## Sc$_{5}$Zn$_{4}$Al (P4/mmm)
PET-OMat-S (machine-learned potential) results
min. optical phonon freq. at Γ (imag. as negative): 72.35 1/cm

## SrLa2Cu6 (P6/mmm)
PET-OMAD-S (machine-learned potential) results
remark: doubtful: it relaxed to a cell whose proportions differ from the given one's by over 8%
min. optical phonon freq. at Γ (imag. as negative): 74.72 1/cm